Calculated properties

optB88-vdW//rev-vdW-DF2 predicts that Ni(CH2CHCH2)(CH2CCH2)* → Ni(CH2CHCH2)* + CH2CCH2* on Ni-terminated δ-Ni2Si(100) (b < a < c) (remark: this method puts whole depositions too far uphill) has a reaction energy (each species adsorbed separately) of 0.11 eV. RPBE//rev-vdW-DF2 gives the H-transfer step from adsorbed CH3N to the Ir(111) surface, CH3N* → CH2N* + H* (remark: not checked against measurements) a reaction energy (each species adsorbed separately) of 0.33 eV. DD-r2SCAN gives a vacancy of Zr in monoclinic ZrO2 [P21/c] (net spin 1 μB at charge -3 and 0 μB at charge -4) (remark: one charge is never the lowest (negative U)) a transition level above valence band (-3/-4) of 2.21 eV and a transition level below conduction band (-3/-4) of 3.80 eV. HSE06 ΔSCF predicts that a Si atom (bonded to 1 O at 1.68 Å and 2 Si at 2.40 Å; 2.5 Å from the defect's centre; 1.3 Å into the Si from the interface) at a regular Si-Si bond with added H (charge -1; 1.2 Å into the Si from the interface) in a stack of nitrided SiO2 layer on (001)-oriented Si (remark: atoms' shifts narrowly missed their lab check; one small model of the interface; atoms move off their sites; the frozen core made Si's shifts 12% too large in test molecules) has a core-level Si 2p binding-energy shift (relative to the mean line inside the Si without the defect) of -0.04 eV. ωB97M-V/C-PCM//B3LYP-D4 gives germanium–hydrogen bond cleavage by HF in aqueous media for germanium modeled as a Ge(GeH3)2F–H cluster (3 further explicit waters, etchant at 1 mol/L, associative path) (remark: this method missed its lab check; in ωB97M-V/SMD it lies below a neighboring minimum, so is no barrier from that side) a Gibbs energy of the first transition state relative to the separated reactants (Ge-F forms and 2 H transfers, 25 °C) of 53.1 kJ/mol. HSE06 on r2SCAN geometries gives an O atom (bonded to 1 In, 2 Ga and 1 Zn; 3.96 Å from the defect) at interstitial H (charge -1; as H on metal; nearest metals Zn at 1.7 Å, Ga at 1.9 Å, In at 3.0 Å, In at 3.3 Å and Zn at 3.4 Å) in amorphous InGaZnO4 (remark: such values missed their lab check; a learned potential made the glass; usually not the lowest form at this charge) a quadrupole coupling C_Q of ¹⁷O of -2.67 MHz. r2SCAN+rVV10 gives the reaction O-H* + B2H6 → O-BH2* + BH3* + H2 (with further changes of bonds) on a-Si2N2O with mixed termination (1.7 NH2 + 3.4 OH + 3.4 NH per nm²) (1.18 nm² cell) (remark: its edge-sharing tetrahedra may be unusually reactive; one patch of a glass that a learned potential made; other bonds change too; the slab has a lower form) a length of the new B-O bond in the product of 1.35 Å. rev-vdW-DF2 gives CH3(ads) on Al3Sc(111) with Al/Sc termination a shortest bond from adsorbate C to surface Al of 2.11 Å, a shortest bond from adsorbate C to surface Sc of 2.56 Å, a shortest bond from adsorbate H to surface Sc of 2.22 Å and a longest C-H bond length within the adsorbate of 1.12 Å. ωB97M-V//ωB97X-D3(BJ) gives gaseous IrOCl3 (name: trichlorooxoiridium) (remark: a ground state's spin is unsure) a change in the anion's energy on relaxing from the neutral's geometry of -0.94 eV. HSE06-D3(BJ)//r2SCAN+rVV10 gives the etch step (*O)4Si + HF(g) + H2O(g) → (*O)3SiF + *OH + H2O(g) (HF breaking the Si-O back bond, with H2O as the proton's relay) on bare α-quartz SiO2(0001), closed by siloxane bridges (1.44 nm² cell) (remark: not checked against measurements) a co-adsorption energy of both molecules before reaction (negative if bound) of -0.76 eV and a reaction energy (from the separated reactants to the separated products, at the best site found) of -1.00 eV. LAK on r2SCAN geometries gives InGaZnO4 (R3m) with Nb on 6.25% of the Ga sites (7.7×10²⁰ cm⁻³) (crystal with Ga and Zn in separate layers, periodic array of neutral dopants, at the undoped r2SCAN lattice, site symmetry m, no spin-orbit coupling) (remark: not checked against measurements; another form is close in energy, and other methods may prefer it) a shift of the valence band edge on doping (aligned at the host's cores) of -0.028 eV, a spectral weight kept by the valence band edge of 96 %, a share of the valence band edge on Nb of 0.2 %, a spin splitting of the valence band edge (minority minus majority) of 0.004 eV, a shift of the conduction band edge on doping (aligned at the host's cores) of 0.039 eV and a spectral weight kept by the conduction band edge of 98 %. r2SCAN ΔSCF on r2SCAN+rVV10 geometries predicts that a surface Al atom (bonded to 3 O, and to 2 F of the adsorbate; 0.9 Å below the adsorbate-free surface's top heavy atom) beside reacted XeF2 (split into Xe (with no bond to the surface) and 2 × F (on Al)) on OH-terminated amorphous Al2O3 (7.2 OH nm⁻²) (coverage 0.90 per nm²) (remark: its lab check passed, but had no case like this; one small patch, and a learned potential made the glass; the surface is metastable, as it has a lower form; other products may be lower) has a core-level Al 2p3/2 binding-energy shift (relative to the substrate's own line) of 1.09 eV, an initial-state part of the Al 2p3/2 shift (relative to the substrate's own line) of 0.56 eV and a final-state (screening) part of the Al 2p3/2 shift (relative to the substrate's own line) of 0.53 eV. r2SCAN+rVV10 gives a 5-atom Ru cluster on bare monoclinic HfO2(-111) (unreacted with the surface) (remark: this method missed its lab check) an energy of the heaped or upright form less the flat-lying form of -1.23 eV. LDA predicts that polar orthorhombic (Pca21) Hf0.5Zr0.5O2 with Ba on 3.12% of the cation sites and compensating vacancies on 1.56% of the O sites ((001) film at -1% biaxial strain, one quasi-random Zr16Hf15BaO63 cell) (remark: not checked against measurements) has a mean static permittivity (at fixed strain) of 22.4, a static permittivity normal to the film (at fixed strain) of 24.0, a mean optical permittivity of 5.32, a static permittivity along the long axis a (at fixed strain) of 19.8, a static permittivity along b (at fixed strain) of 23.4 and a static permittivity along the polar axis c (at fixed strain) of 24.0. transition-state theory on r2SCAN-D4//PBE0-D3(BJ) predicts that the gas-phase reaction Zr(OEt)4 → Zr(OH)(OEt)3 + C2H4 (remark: not checked against measurements) has a log10 of the high-pressure rate constant in s⁻¹ (200 °C) of -14.3, a log10 of the high-pressure rate constant in s⁻¹ (300 °C) of -9.3 and a log10 of the high-pressure rate constant in s⁻¹ (400 °C) of -5.7. rev-vdW-DF2 predicts that the atomic N adsorbate on the NiAl (110) facet terminated by both Al and Ni (1.4 N atoms/nm², most stable site) has a largest displacement of a host atom of 0.39 Å and a strain energy of the host lattice of 0.55 eV. harmonic transition-state theory on RPBE//rev-vdW-DF2 predicts that the H-transfer step from adsorbed CH2N to the Mo(321) surface, CH2N* → HCN* + H* has a log10 of the forward rate constant in s⁻¹ (200 °C) of 7.2, a log10 of the forward rate constant in s⁻¹ (300 °C) of 8.3, a log10 of the forward rate constant in s⁻¹ (400 °C) of 9.1 and a log10 of the backward rate constant in s⁻¹ (300 °C, per site at unit coverages) of 2.4. HSE06+rVV10 on r2SCAN+rVV10 geometries predicts that one Au atom on a substrate-free 1H-MoTe2 single layer with an isolated Te vacancy in the upper atomic plane of Te (remark: the same calculation in r2SCAN+rVV10 missed its lab check) has a binding energy (at its deepest site, against the free atom, positive if bound) of 3.98 eV, an energy relative to the free atom (at the transition state for passing through) of -1.15 eV, an energy relative to an adatom on the pristine sheet (at its deepest site) of -2.73 eV and an energy relative to an adatom on the pristine sheet (at the transition state for passing through) of 0.10 eV. r2SCAN gives C [Fd-3m, #227] (in biaxial tension in (100), equal strains in the plane, free along its normal) a mean in-plane true stress (at 0.8% biaxial strain) of 9.36 GPa, a mean in-plane true stress (at 2% biaxial strain) of 22.4 GPa, a mean in-plane true stress (at 4% biaxial strain) of 41.5 GPa, a mean in-plane true stress (at 6% biaxial strain) of 57.7 GPa, a mean in-plane true stress (at 8% biaxial strain) of 71.3 GPa and a mean in-plane true stress (at 10% biaxial strain) of 82.6 GPa. HSE06 gives an O vacancy (charge +1; the missing O was bonded to 1 Ga and 3 Zn; nearest metals Zn at 1.4 Å, Ga at 1.6 Å, Ga at 3.2 Å, Zn at 3.2 Å and Ga at 3.6 Å) in amorphous In-Ga-Zn oxide (In:Ga:Zn = 1:3:2) (remark: not checked against measurements; a learned potential made the glass) an energy relative to the mean of the two neighbouring charge states (positive if this form is never stable) of 0.98 eV. B2GP-PLYP-D3(BJ)//ωB97X-D3(BJ) predicts that the gas-phase dissociative ionization e⁻ + TaCl4(NH2) → TaCl3(NH2)⁺ + Cl + 2 e⁻ (remark: not checked against measurements) has a thermochemical threshold energy at 0 K of 10.62 eV. harmonic transition-state theory on RPBE//rev-vdW-DF2 gives the reaction SiF3I* → SiF3* + I* on Si-terminated C49-TiSi2(021) (axes a < c < b) a log10 of the backward rate constant in s⁻¹ (300 °C, per site at unit coverages) of -1.2 and a log10 of the reaction probability per collision from the gas (300 °C) of -10.8. HISS + one-dimensional multiphonon theory with HSE06 coupling predicts that a vacancy of Ga in beta-Ga2O3 [C2/m] (on the Ga site with 4 O neighbours at a mean 1.84 Å, net spin 3 μB at charge +2 and 2 μB at charge +1) (remark: the same atoms are lower as another defect; the spin is unsure; the host also self-traps holes; the repulsion is overstated; such values missed their lab check badly, and real capture can be far faster) has a direct multiphonon capture cross-section at 300 K (hole capture at charge +1) of 2.4e-20 cm². r2SCAN-D4/SMD//B3LYP-D4 predicts that the aqueous Si(OSiH3)2F-OSiH3 + H2PO4⁻ reaction (Si–O cleavage, SiO2 cluster model) (3 further explicit waters, etchant at 1 mol/L, associative path) (remark: this method missed its lab check; the change with temperature is unreliable) has a log10 of the Eyring rate per bond in s⁻¹ (80 °C, 1 mol/L of etchant) of 5.8 and a log10 of the Eyring rate per bond in s⁻¹ (160 °C, 1 mol/L of etchant) of 5.2. PBEsol predicts that ZrO2 (polar orthorhombic, No. 29) doped with Ga on 6.25% of cation sites and F on 3.12% of anion sites (stress-free, one quasi-random Zr30Ga2O62F2 cell, uniform polarization reversal with oxygen crossing the cation planes, through Pbcm) (remark: the same calculation in r2SCAN+rVV10 missed its lab check; real films switch at far lower fields) has an intrinsic coercive field from the path's steepest slope (forward) of 11.7 MV/cm and an intrinsic coercive field from the path's steepest slope (backward) of 11.7 MV/cm. rev-vdW-DF2//r2SCAN+rVV10 predicts that the reaction O-Hf(C5H5)(NMe2)2* + H2O → O-Hf(C5H5)(NMe2)(OH)* + HNMe2 (co-reactant's ligand exchange; following O-H* + HfCp(NMe2)3 → O-Hf(C5H5)(NMe2)2* + HNMe2; the grafted Hf is bonded to one O and one OH of the surface) on hydroxylated hexagonal La2O3(0001), with 10.0 OH per nm² (1.20 nm² cell) (remark: r2SCAN+rVV10 missed its lab check on barriers; includes a rearrangement after desorption; the barrier may be largely the molecule's release from another site) has an overall barrier (largest rise from any state to a later one, desorption included) of 0.22 eV. harmonic transition-state theory on optB88-vdW//rev-vdW-DF2 predicts that the reaction Ru(dmpd)2* + H* → Ru(dmpd)* + Hdmpd* on Ru(0001) (Hdmpd: 2,4-dimethyl-1,3-pentadiene, dmpd: 2,4-dimethylpentadienyl) (remark: the same calculation in rev-vdW-DF2 missed its lab check on barriers; the saddle is only one stage's, and another may be higher; DFT didn't follow the whole path) has a log10 of the forward rate constant in s⁻¹ (200 °C, per site at unit coverages) of 3.6, a log10 of the forward rate constant in s⁻¹ (300 °C, per site at unit coverages) of 5.3, a log10 of the forward rate constant in s⁻¹ (400 °C, per site at unit coverages) of 6.5 and a log10 of the backward rate constant in s⁻¹ (300 °C, per site at unit coverages) of -17.9. r2SCAN+rVV10 gives an isolated Ti atom on suspended defect-free single-layer 2H-MoS2, strained 6% biaxially in tension (at its deepest site) a distance from the sheet's mid-plane of 0.00 Å, a Bader charge of Ti of 1.52 e, a Hirshfeld moment of Ti of 0.10 μB, a net spin moment of 0 μB, a shortest Ti-S distance of 2.39 Å and a shortest Ti-Mo distance of 2.55 Å. r2SCAN+rVV10 gives a stack of α-In2Se3-type In2S3 (fourfold side down), α-In2Se3-type In2S3 (fourfold side up) and α-In2Se3-type In2S3 (fourfold side up) (bottom to top) in AbBcA BaCcB CbAaC stacking (sites lettered from the bottom, anions in capitals) (remark: not checked against measurements; rough, as the gap is nearly or fully closed) a spacing between the facing atomic planes of layers 1 and 2 (from the bottom) of 2.975 Å and a spacing between the facing atomic planes of layers 2 and 3 (from the bottom) of 3.028 Å. HSE06 on r2SCAN+rVV10 geometries predicts that polar orthorhombic (Pca21) Hf0.5Zr0.5O2 with Ca on 3.12% of the cation sites and compensating vacancies on 1.56% of the O sites ((111) film at -3% biaxial strain, one quasi-random Zr16Hf15CaO63 cell, uniform polarization reversal through the tetragonal structure) (remark: not checked against measurements) has a switching barrier of 27.5 meV per formula unit. LAK on r2SCAN geometries gives a Zn atom (bonded to 3 O; to 4 O without the defect; 2.53 Å from the defect) at an O vacancy holding one H (charge -1; as H on metal; the missing O was bonded to 2 In, 1 Ga and 1 Zn; nearest metals In at 1.5 Å, In at 1.8 Å, In at 2.6 Å, In at 2.8 Å and Ga at 3.4 Å) in amorphous indium gallium zinc oxide with an atomic ratio of In:Ga:Zn = 2:3:1 (remark: such values missed their lab check; a learned potential made the glass; metals trap two of the electrons, and in HSE06 such forms are almost never as stable as charge +1) a quadrupole coupling C_Q of ⁶⁷Zn of 51.0 MHz. transition-state theory on rev-vdW-DF2//r2SCAN+rVV10 gives the etch step (*Si)(*SiH)2SiH + HF(g) + HF(g) → (*Si)(*SiH)2SiF + HF(g) + H2(g) (HF replacing H, with a second HF as the proton's relay) on H-Si(110) surface with each top Si atom singly terminated (1.25 nm² cell) (remark: r2SCAN+rVV10 missed its lab check on barriers) a log10 of the rate constant of crossing the barrier in s⁻¹ (from the adsorbed state, 25 °C) of -6.3, a log10 of the rate constant of crossing the barrier in s⁻¹ (from the adsorbed state, 250 °C) of 1.1 and a log10 of the rate constant of crossing the barrier in s⁻¹ (from the adsorbed state, 600 °C) of 5.0.